Calculated properties

reaction Si2Cl6* → 2 SiCl3* on Ni-terminated δ-Ni2Si(100) (axes b < a < c) precovered with 22.9 Ni per nm², in-plane cell area 1.05 nm² / harmonic transition-state theory on optB88-vdW//rev-vdW-DF2 (remark: the same calculation in rev-vdW-DF2 missed its lab check on clean surfaces' barriers; the path may rise further; only an estimate, as no saddle converged; may be too fast, as any rise to the separated fragments isn't counted; further bonds break past the saddle) / log10 k_f(200 °C) in s⁻¹: 10.1 / log10 k_f(300 °C) in s⁻¹: 10.4 / log10 k_f(400 °C) in s⁻¹: 10.7 / log10 of the reactive uptake coefficient per gas-surface collision at T = 300 °C: 0.0
reaction Co(iPr-dad)2* → Co(CH3CH(CH3)NCHCNCH(CH3)CH3)(iPr-dad)* + H* on Co/Si-terminated CoSi(100) precovered with 5.1 Cl per nm², 1.56 nm² cell, iPr-dad: 1,4-diisopropyl-1,4-diazabutadiene / harmonic transition-state theory on rev-vdW-DF2 (remark: this method missed its lab check on clean surfaces' barriers; the barrier may be far too high, as the path may not begin at the reactant's lowest pose; may be too fast, as any rise to the separated fragments isn't counted) / log10 k_f(200 °C) in s⁻¹: 5.9 / log10 k_f(300 °C) in s⁻¹: 7.0 / log10 k_f(400 °C) in s⁻¹: 7.9
reaction Mo((CH3)3CN)2Cl2* → Mo((CH3)3CN)2Cl* + Cl* on Mo(110) precovered with 2.3 (CH3)3CN per nm², in-plane cell area 1.75 nm² / harmonic transition-state theory on rev-vdW-DF2 (remark: this method missed its lab check on clean surfaces' barriers; it may split as it lands; the saddle has no imaginary mode on a rigid slab; may be too fast, as any rise to the separated fragments isn't counted) / log10 k_f(200 °C) in s⁻¹: 11.1 / log10 k_f(300 °C) in s⁻¹: 11.4 / log10 k_f(400 °C) in s⁻¹: 11.6
reaction Ru(CH2CHCHCH2)(PhEt)* + O* → Ru(CH2CHCHCH2)* + cyclo[C(CH2CH3)CH(O)CHCHCHCH]* on Ru(10-15) precovered with 5.9 O per nm², 1.69 nm² cell, PhEt: ethylbenzene / harmonic transition-state theory on optB88-vdW//rev-vdW-DF2 (remark: the same calculation in rev-vdW-DF2 missed its lab check on clean surfaces' barriers; the layer rearranges into a higher form than its reference, and a lower one may exist; the search may have missed a lower arrangement of the layer; only an estimate, as no saddle converged; may be too fast, as any rise to the separated fragments isn't counted) / log₁₀(k_1/s⁻¹), forward step, per site with θ = 1 for each adsorbed reactant, T = 200 °C: -1.2 / log₁₀(k_1/s⁻¹), forward step, per site with θ = 1 for each adsorbed reactant, T = 300 °C: 1.2 / log₁₀(k_1/s⁻¹), forward step, per site with θ = 1 for each adsorbed reactant, T = 400 °C: 3.0
elementary step SiH2I2* → SiHI2* + H* on the Ir-precovered (19.1 per nm²) Si-terminated IrSi(011) surface, axes b < a < c, in-plane cell area 1.57 nm² / harmonic transition-state theory on RPBE//rev-vdW-DF2 (remark: it may split as it lands; the saddle has no imaginary mode on a rigid slab; the surface itself rearranges) / log10 k_f(200 °C) in s⁻¹: 10.3 / log10 k_f(300 °C) in s⁻¹: 10.6 / log10 k_f(400 °C) in s⁻¹: 10.9
surface step Si3H8* + F* → SiH3SiH2SiH2* + HF* on the Si-terminated TaSi2(10-12) surface carrying 15.7 preadsorbed F per nm², in-plane cell area 1.53 nm² / harmonic transition-state theory on r2SCAN+rVV10//rev-vdW-DF2 (remark: the same calculation in rev-vdW-DF2 missed its lab check on clean surfaces' barriers; the surface itself rearranges; the layer rearranges into a lower form than its reference; an adsorbed state may be short-lived; it may split as it lands; the layer rearranges into a higher form than its reference, and a lower one may exist; the layer has a lower arrangement that the search missed; the barrier may be far too high, as the path may not begin at the reactant's lowest pose; the search may have missed a lower arrangement of the layer; may include a further rebuilding of the surface) / log₁₀(k_1/s⁻¹), forward step, per site with θ = 1 for each adsorbed reactant, T = 200 °C: -26.7 / log₁₀(k_1/s⁻¹), forward step, per site with θ = 1 for each adsorbed reactant, T = 300 °C: -19.8 / log₁₀(k_1/s⁻¹), forward step, per site with θ = 1 for each adsorbed reactant, T = 400 °C: -15.0
Ir(chd)* + O* → Ir* + cyclo[CH(O)CHCH2CH2CHCH]* on Ir(100), chd: 1,3-cyclohexadiene / harmonic transition-state theory on RPBE//rev-vdW-DF2 (remark: the saddle is only one stage's, and another may be higher; DFT didn't follow the whole path) / log₁₀(k_1/s⁻¹), forward step, per site with θ = 1 for each adsorbed reactant, T = 200 °C: -15.0 / log₁₀(k_1/s⁻¹), forward step, per site with θ = 1 for each adsorbed reactant, T = 300 °C: -10.3 / log₁₀(k_1/s⁻¹), forward step, per site with θ = 1 for each adsorbed reactant, T = 400 °C: -7.0 / log10 of the reverse rate constant in s⁻¹ at 300 °C, per site at unit coverages: 0.7
reaction Ni(dmap)* + H* → Ni* + Hdmap* on Al-terminated Ni2Al3(10-11), Hdmap: 1-dimethylamino-2-propanol, dmap: 1-dimethylamino-2-propoxide / harmonic transition-state theory on rev-vdW-DF2 (remark: this method missed its lab check on barriers; the saddle is only one stage's, and another may be higher; DFT didn't follow the whole path) / log₁₀(k_1/s⁻¹), forward step, per site with θ = 1 for each adsorbed reactant, T = 200 °C: -9.4 / log₁₀(k_1/s⁻¹), forward step, per site with θ = 1 for each adsorbed reactant, T = 300 °C: -5.5 / log₁₀(k_1/s⁻¹), forward step, per site with θ = 1 for each adsorbed reactant, T = 400 °C: -2.7 / log10 of the reverse rate constant in s⁻¹ at 300 °C, per site at unit coverages: 12.4
the reaction CH3F* → CH3* + F* on Mo/Si-terminated tetragonal MoSi2(110) / harmonic transition-state theory on r2SCAN+rVV10//rev-vdW-DF2 (remark: the same calculation in rev-vdW-DF2 missed its lab check on barriers) / log10 k_f(200 °C) in s⁻¹: 4.5 / log10 k_f(300 °C) in s⁻¹: 6.1 / log10 k_f(400 °C) in s⁻¹: 7.3 / log10 of the reverse rate constant in s⁻¹ at 300 °C, per site at unit coverages: -5.1 / log10 of the reactive uptake coefficient per gas-surface collision at T = 300 °C: -4.7
reaction TiCpCl3* + Si* → TiCpCl2* + SiCl* on Si/Ti-terminated C54-TiSi2(131) (axes a < b < c) / harmonic transition-state theory on rev-vdW-DF2 (remark: this method missed its lab check on barriers; the barrier may be too low, as DFT didn't follow the whole path) / log₁₀(k_1/s⁻¹), forward step, per site with θ = 1 for each adsorbed reactant, T = 200 °C: 5.4 / log₁₀(k_1/s⁻¹), forward step, per site with θ = 1 for each adsorbed reactant, T = 300 °C: 6.6 / log₁₀(k_1/s⁻¹), forward step, per site with θ = 1 for each adsorbed reactant, T = 400 °C: 7.4 / log10 of the reverse rate constant in s⁻¹ at 300 °C, per site at unit coverages: 2.6
Al(CH3)2F(ads) → Al(CH3)2(ads) + F(ads) on Al-terminated NiAl(100) / harmonic transition-state theory on rev-vdW-DF2 (remark: this method missed its lab check on barriers) / log10 k_f(200 °C) in s⁻¹: 8.8 / log10 k_f(300 °C) in s⁻¹: 9.7 / log10 k_f(400 °C) in s⁻¹: 10.3 / log10 of the reverse rate constant in s⁻¹ at 300 °C, per site at unit coverages: 7.8 / log10 of the reactive uptake coefficient per gas-surface collision at T = 300 °C: 0.0
reaction Al(CH3CH(CH2)CH3)(acac)* → Al(acac)* + CH3CH(CH2)CH3* on Al/Cu-terminated θ-CuAl2(101), acac: acetylacetonate / harmonic transition-state theory on RPBE//rev-vdW-DF2 / log10 k_f(200 °C) in s⁻¹: 1.3 / log10 k_f(300 °C) in s⁻¹: 3.3 / log10 k_f(400 °C) in s⁻¹: 4.7 / log10 of the reverse rate constant in s⁻¹ at 300 °C, per site at unit coverages: 6.8
CH3OH* → CH3O* + H* step on an Rh(111) slab with 2.5 Me-amd per nm² already adsorbed, 1.57 nm² cell, Me-amd: N,N'-dimethylacetamidinate / harmonic transition-state theory on optB88-vdW//rev-vdW-DF2 (remark: the same calculation in rev-vdW-DF2 missed its lab check on clean surfaces' barriers) / log10 k_f(200 °C) in s⁻¹: 4.8 / log10 k_f(300 °C) in s⁻¹: 6.0 / log10 k_f(400 °C) in s⁻¹: 6.8 / log10 of the reverse rate constant in s⁻¹ at 300 °C, per site at unit coverages: 6.7
reaction Co(tmeda)Cl2* + Si* → Co(tmeda)Cl* + SiCl* on Si-terminated CoSi2(111), tmeda: tetramethylethylenediamine / harmonic transition-state theory on rev-vdW-DF2 (remark: this method missed its lab check on barriers; the barrier may be too low, as DFT didn't follow the whole path; a lower minimum lies just before the saddle) / log₁₀(k_1/s⁻¹), forward step, per site with θ = 1 for each adsorbed reactant, T = 200 °C: 12.5 / log₁₀(k_1/s⁻¹), forward step, per site with θ = 1 for each adsorbed reactant, T = 300 °C: 12.2 / log₁₀(k_1/s⁻¹), forward step, per site with θ = 1 for each adsorbed reactant, T = 400 °C: 12.1
the reaction AlH(CH3)2* → AlH(CH3)* + CH3* on Al-terminated Al3Ta(110) precovered with 7.2 Br per nm², 1.4 nm² cell / harmonic transition-state theory on r2SCAN+rVV10//rev-vdW-DF2 (remark: the same calculation in rev-vdW-DF2 missed its lab check on clean surfaces' barriers; the surface itself rearranges; the layer rearranges into a lower form than its reference; the layer has a lower arrangement that the search missed; counts from the reactant's rearranged layer; the top may be too high, as its layer is in a higher form than the reactant's; may include a further rebuilding of the surface) / log10 k_f(200 °C) in s⁻¹: 8.0 / log10 k_f(300 °C) in s⁻¹: 8.6 / log10 k_f(400 °C) in s⁻¹: 9.0
reaction Ni(Me-amd)* + H* → Ni* + HMe-amd* on Ni/Si-terminated NiSi(010) (axes b < a < c), HMe-amd: N,N'-dimethylacetamidine, Me-amd: N,N'-dimethylacetamidinate / harmonic transition-state theory on optB88-vdW//rev-vdW-DF2 (remark: the same calculation in rev-vdW-DF2 missed its lab check on barriers; the saddle is only one stage's, and another may be higher; DFT didn't follow the whole path) / log₁₀(k_1/s⁻¹), forward step, per site with θ = 1 for each adsorbed reactant, T = 200 °C: 0.1 / log₁₀(k_1/s⁻¹), forward step, per site with θ = 1 for each adsorbed reactant, T = 300 °C: 2.4 / log₁₀(k_1/s⁻¹), forward step, per site with θ = 1 for each adsorbed reactant, T = 400 °C: 4.1 / log10 of the reverse rate constant in s⁻¹ at 300 °C, per site at unit coverages: 6.0
the reaction RuHCl3* + H* → RuCl3* + H2* on Al/Ru-terminated RuAl(110) / harmonic transition-state theory on rev-vdW-DF2 (remark: this method missed its lab check on barriers; the path's real top is probably higher; probably too high; only an estimate, as no saddle converged) / log₁₀(k_1/s⁻¹), forward step, per site with θ = 1 for each adsorbed reactant, T = 200 °C: 4.0 / log₁₀(k_1/s⁻¹), forward step, per site with θ = 1 for each adsorbed reactant, T = 300 °C: 5.8 / log₁₀(k_1/s⁻¹), forward step, per site with θ = 1 for each adsorbed reactant, T = 400 °C: 7.1 / log10 of the reverse rate constant in s⁻¹ at 300 °C, per site at unit coverages: 10.8
*Mo(NH2)(PF3)2 → *Mo(PF3)2 + *NH2 on β-Mo2N(001) (Mo/N-terminated) / harmonic transition-state theory on optB88-vdW//rev-vdW-DF2 (remark: the same calculation in rev-vdW-DF2 missed its lab check on barriers) / log10 k_f(200 °C) in s⁻¹: 5.5 / log10 k_f(300 °C) in s⁻¹: 6.9 / log10 k_f(400 °C) in s⁻¹: 7.9 / log10 of the reverse rate constant in s⁻¹ at 300 °C, per site at unit coverages: 8.6
HCO(ads) → CH(ads) + O(ads) on Si-terminated Mo5Si3(110) / harmonic transition-state theory on optB88-vdW//rev-vdW-DF2 (remark: the same calculation in rev-vdW-DF2 missed its lab check on barriers) / log10 k_f(200 °C) in s⁻¹: 6.6 / log10 k_f(300 °C) in s⁻¹: 7.8 / log10 k_f(400 °C) in s⁻¹: 8.6 / log10 of the reverse rate constant in s⁻¹ at 300 °C, per site at unit coverages: -5.2
fragmentation of surface-bound SiH3N(C(CH3)(NCH(CH3)2))(CH(CH3)2) into surface-bound SiH2N(C(CH3)(NCH(CH3)2))(CH(CH3)2) and one H adatom on silicon-terminated NiSi2(111) / harmonic transition-state theory on rev-vdW-DF2 (remark: this method missed its lab check on barriers; a lower, chelated state may have been missed) / log10 k_f(200 °C) in s⁻¹: 3.3 / log10 k_f(300 °C) in s⁻¹: 4.5 / log10 k_f(400 °C) in s⁻¹: 5.4
Ta(CH3O)5(NH2)*-to-Ta(CH3OH)(CH3O)4(NH)* step on an ε-TaN(10-11) slab terminated by N atoms / harmonic transition-state theory on RPBE//rev-vdW-DF2 (remark: the barrier may be far too high, as the path may not begin at the reactant's lowest pose; only an estimate, as no saddle converged) / log10 k_f(200 °C) in s⁻¹: 10.2 / log10 k_f(300 °C) in s⁻¹: 11.0 / log10 k_f(400 °C) in s⁻¹: 11.6 / log₁₀ of the backward rate constant k_b (s⁻¹) at 300 °C: 9.2
the reaction C2H2* → CHC* + H* on Ru/Si-terminated CsCl-type RuSi(110) precovered with 9.3 SiCl per nm², 0.97 nm² cell / harmonic transition-state theory on RPBE//rev-vdW-DF2 (remark: the surface itself rearranges; the layer rearranges into a lower form than its reference; the layer has a lower arrangement that the search missed) / log10 k_f(200 °C) in s⁻¹: -9.4 / log10 k_f(300 °C) in s⁻¹: -5.3 / log10 k_f(400 °C) in s⁻¹: -2.5
reaction Si3H8* + Cl* → SiH3SiH2SiH2* + HCl* on Si-terminated MnP-type RhSi(011) (axes b < a < c) precovered with 7.6 Cl per nm², in-plane cell area 1.58 nm² / harmonic transition-state theory on rev-vdW-DF2 (remark: this method missed its lab check on clean surfaces' barriers; an adsorbed state may be short-lived; the layer rearranges into a higher form than its reference, and a lower one may exist; may be too fast, as any rise to the separated fragments isn't counted) / log₁₀(k_1/s⁻¹), forward step, per site with θ = 1 for each adsorbed reactant, T = 200 °C: 0.8 / log₁₀(k_1/s⁻¹), forward step, per site with θ = 1 for each adsorbed reactant, T = 300 °C: 2.5 / log₁₀(k_1/s⁻¹), forward step, per site with θ = 1 for each adsorbed reactant, T = 400 °C: 3.7
reaction Zr(MeCp)(CH3)* → Zr(CH3)* + (MeCp)* on Si-terminated ZrSi2(021) (axes c < a < b) / harmonic transition-state theory on r2SCAN+rVV10//rev-vdW-DF2 (remark: the same calculation in rev-vdW-DF2 missed its lab check on barriers; no saddle was found on the path) / log10 k_f(200 °C) in s⁻¹: -5.2 / log10 k_f(300 °C) in s⁻¹: -1.6 / log10 k_f(400 °C) in s⁻¹: 1.0 / log10 of the reverse rate constant in s⁻¹ at 300 °C, per site at unit coverages: 6.8
reaction SiCl* + H* → HCl* + Si* on Si/Ti-terminated Ti5Si3(0001) / harmonic transition-state theory on RPBE//rev-vdW-DF2 (remark: the program warned about an electronic state; only an estimate, as no saddle converged) / log₁₀(k_1/s⁻¹), forward step, per site with θ = 1 for each adsorbed reactant, T = 200 °C: -9.9 / log₁₀(k_1/s⁻¹), forward step, per site with θ = 1 for each adsorbed reactant, T = 300 °C: -5.9 / log₁₀(k_1/s⁻¹), forward step, per site with θ = 1 for each adsorbed reactant, T = 400 °C: -3.1 / log10 of the reverse rate constant in s⁻¹ at 300 °C, per site at unit coverages: 11.4
reaction CH* → C* + H* on Si-terminated tetragonal WSi2(112) precovered with 4.8 F per nm², in-plane cell area 1.24 nm² / harmonic transition-state theory on rev-vdW-DF2 (remark: this method missed its lab check on clean surfaces' barriers; the surface itself rearranges) / log10 k_f(200 °C) in s⁻¹: -4.5 / log10 k_f(300 °C) in s⁻¹: -1.3 / log10 k_f(400 °C) in s⁻¹: 0.9 / log10 of the reverse rate constant in s⁻¹ at 300 °C, per site at unit coverages: 7.7